{"compound": "MnAl3", "space_group": "Pm-3m", "method": "PET-OMat-S (machine-learned potential)", "lowest zone-center optical phonon frequency (negative if imaginary) [cm⁻¹]": 200.5}